Mg2O2PY (I4/mmm); LDA; density of states within about 0.2 eV of the Fermi energy 0.019 states/eV per atom